Simulation summary

According to r²SCAN, monoclinic ordered Hf0.25Ti0.75N (space group No. 12) ((001) plane strained biaxially by +1.5%) has a unit-cell edge length a of 10.25 Å, a cell length b of 3.101 Å, a c lattice constant of 5.263 Å, a theoretical density of 7.621 g/cm3, an average distance from each atom to its closest neighbor of 2.127 Å and a shortest N–neighbor distance in the first coordination shell of 2.087 Å. At the r2SCAN+rVV10 level, cubic perovskite neodymium aluminate (keeping the GdAlO3 lattice) shows a maximum local spin moment of 2.714 μB. According to PBE, monoclinic Ga5AlP3As3 (space group No. 6) ((010) plane strained biaxially by +1.2%) has a longest As–X distance (X = first-shell neighbor) of 2.512 Å and an out-of-plane strain normal to (010) of -0.567 %. At the MACE-MPA-0 (machine-learned potential) level, cubic Cs4CaPb3Br12 (space group No. 229) shows a compression modulus of 20 GPa. At the LDA level, tetragonal MnFeNi6 (space group No. 123) (under biaxial strain of +1.5% in the (100) plane, other dimensions fixed) shows a theoretical electronic band gap of 0.0 eV. At the HSE06 level, trigonal ScIn2YN4 (space group No. 156) ((11-20) plane strained biaxially by +1.5%) shows a theoretical electronic band gap of 1.7 eV. At the PBEsol level, trigonal W2MoCrN4 (space group No. 156) shows a DOS within ~0.4 eV of EF of 0.515 states/eV per atom. At the PBEsol level, tetragonal Ba2RuNbO6 (space group No. 123) shows a DOS within ~0.2 eV of EF of 0.310 states/eV per atom and a maximum local spin moment of 0.786 μB. At the PBEsol level, W3MoO12 (space group Pmm2) (-1.6% biaxial strain in the (001) plane) (remark: without LO-TO splitting) shows a maximum zone-center phonon frequency (no LO-TO splitting) of 1077 cm-1. At the CHGNet 0.3.0 (machine-learned potential) level, trigonal In2NSb (space group No. 156) (remark: doubtful: it relaxed to a cell whose proportions differ from the given one's by over 8%) shows a cell volume per atom of 23 Å³ per atom. At the GW (G0W0@PBE) level, trigonal S (sulfur) (space group No. 154) (-3% [1-100] uniaxial strain) shows a theoretical Eg (direct) of 3.136 eV. At the LAK level, Ga4AlP5 (space group R3m) shows a theoretical Eg (direct) of 2.629 eV.